With GGA-PBEsol, we obtain for Al2Ga2SnO8 (C2/m) (remark: doubtful) a hole mass (harmonic mean over directions) of 3.253 m_e.

With BLYP+D3, we obtain for ordered Cd0.75Mg0.25S0.5Te0.5 (Pmm2) (ε_biax = +1.6% in the (100) plane) an energy relative to the unstrained cell of 3.246 meV/atom and a mean in-plane stress, positive in tension of 1.124 GPa.

With HSE12s, we obtain for MgCdZnHgTe4 (Pmm2) (+2% uniaxial strain along [010], other dimensions held) a calculated band gap of 1.44 eV.

With WC, we obtain for intermetallic Au6In2Bi (C2/m) (remark: doubtful: it relaxed to a cell whose proportions differ from the given one's by over 8%) a formation energy of -0.04 eV per atom.